Computed values

crystal; system; method; remark; result
amorphous InGaO_x (In/Ga = 2/1); "Ga atom (bonded to 5 O; 3.52 Å from the defect) at an O vacancy (charge +2; the missing O was bonded to 3 In and 1 Ga; nearest metals In at 2.3 Å, Ga at 2.4 Å, In at 2.5 Å, In at 3.2 Å and Ga at 3.5 Å)"; r²SCAN; "not checked against measurements; a learned potential made the glass; without the cell's charged background, about 0.2 eV higher per unit of positive charge; with the core hole its sign may differ"; "ΔE_B(Ga 1s, initial state) with respect to the pristine-film Ga average 0.33 eV; ΔE_B(Ga 1s, initial state) with respect to the same site in the defect-free cell 0.29 eV"
a-In–Ga–Zn–O with cation ratio In:Ga:Zn = 2:3:1; "Ga atom (neighbours O at 1.84, 1.87, 1.88 and 1.90 Å; nearest metal Ga at 2.96 Å), undefected host, quenched structure no. 4"; r²SCAN; "not checked against measurements; a learned potential made the glass"; ΔE_B(Ga 1s, initial state) with respect to the pristine-film Ga average 0.39 eV